Task: estimate the r2SCAN result for NaCuSe (P4/nmm) (element: Cu).
Answer: lowest r2SCAN phonon frequency among zone-center optical and cell-doubling modes 20 cm⁻¹

Task: estimate the r2SCAN result for KSrAs (No. 194) (element: Sr).
Answer: lowest r2SCAN phonon frequency among zone-center optical and cell-doubling modes 20 cm⁻¹